First-principles data

r²SCAN gives Cu substituting for Si at the Σ5 (210)[001] symmetric tilt grain boundary in diamond-cubic Si (substituting on the most compressed Si site, charge 0, one solute atom per 0.99 nm²) (remark: not checked against measurements) a solute segregation energy, referenced to a substitutional site in bulk Si (negative values favour segregation) of -0.27 eV.